Simulation summary

crystal; symmetry; theory; field gradient Vzz (Th) [×10²¹ V/m²]; field gradient's asymmetry (Th); quadrupole coupling size (Th) [MHz]; highest NQR line (Th) [MHz]; field gradient Vzz (Cu) [×10²¹ V/m²]; field gradient's asymmetry (Cu)
ThCu2; P6/mmm; DFT-r2SCAN; 32.7; 0.00; 2456; 737; 8.57; 0.00